Calculated properties

At the rev-vdW-DF2 level, tmeda adsorbed on Si-terminated NiSi2(111) (tmeda: tetramethylethylenediamine) shows a minimum adsorbate–surface N–Si distance of 2.14 angstrom, a max. C-N bond length (adsorbate) of 1.50 angstrom and a C–C bond length in the adsorbate of 1.53 angstrom.
At the RPBE//rev-vdW-DF2 level, CH2C* → CHC* + H* on Si-terminated TiSi(210) (b < c < a) shows an activation energy from the adsorbed reactant of 1.17 eV.
At the r2SCAN+rVV10 level, 2L WSe2 (3R, AbA/BcB) (sites labeled bottom to top, uppercase for anions, external vertical field D/ε0, upward taken as positive, frozen geometry, potential in the vacuum above minus that below, external linear potential removed) (remark: not checked against measurements) shows a potential step at an applied field of 2 V/nm of 2166.6 mV.
At the RPBE//rev-vdW-DF2 level, the CH3 adsorbate on a Sc/Si-terminated ScSi(010) slab (bulk axes c < a < b) (remark: the same calculation in rev-vdW-DF2 missed its lab check; the program warned about an electronic state) shows a surface binding energy of the adsorbate, E_b (negative if bound) of -1.90 eV and a formation energy referenced to gas-phase CH4 and H2 of 0.48 eV.
According to r²SCAN, C on the S site neighboring a S vacancy (C(S)–V(S)) in 2H-molybdenum disulphide (2H polytype, at the measured lattice, charge -2, C3v symmetry, local vibrational mode: the highest of 2, 2-fold degenerate) has a fractional contribution of the defect's carbon atom to the kinetic energy of the mode of 0.94, a fraction of the mode's kinetic energy on a Mo atom 1.97 Å from the defect's C atom (larger fraction of 2 such atoms) of 0.02 and a lesser of the fractional contributions to the mode kinetic energy from the 2 Mo neighbours 1.97 Å away from the C of the defect of 0.02.
According to LC-ωPBE-D3(BJ)/SMD//B3LYP-D4, the HF-mediated splitting of the In–O bond in the In(OH)2(H2O)-OSi(OH)3 cluster model of indium silicate in aqueous media (1 M etchant, 3 more waters treated explicitly, bond from the metal to the incoming group forms first) (remark: this method missed its lab check; the metal has fewer neighbors than in many solids, so may react far more easily than its film; the metal may hold too few waters; ωB97M-V's barriers on metals are below measured ones; forms with a further bridge, which can be much lower, were left out) has an activation free energy at 25 °C (largest rise from the reactants or any earlier minimum) of 34.1 kJ/mol and a log₁₀(k_TST/s⁻¹) per bond (25 °C, [etchant] = 1 M) of 6.8.
According to PBEsol at r2SCAN's lattice, C on the Si site neighboring F on the C site (C(Si)–F(C)) in 4H-silicon carbide (4H structure, net charge -1, Cs-symmetric geometry) has an average distance between the defect C atom and 3 neighboring C atoms of 1.584 angstrom and a F-Si bond distance at the defect site of 1.633 angstrom.
According to rev-vdW-DF2 with spin-orbit coupling, a bilayer of WSSe (Se-W-S from the bottom) on WSSe (S-W-Se from the bottom) in AbA CbC stacking (anion positions in capital letters, lowest atomic plane first) (remark: not checked against measurements) has a K-point valence band edge referenced to the upper vacuum level of -5.793 eV, a layer 1 character of the valence-band maximum (bottom layer = 1) of 50 %, a layer 2 character of the valence-band maximum (bottom layer = 1) of 50 %, a vacuum-aligned CBM at fractional position 0.55 along Γ→K (top-side vacuum reference) of -4.474 eV, a contribution of layer 1 from the bottom to the conduction band minimum of 50 % and a contribution of layer 2 from the bottom to the conduction band minimum of 50 %.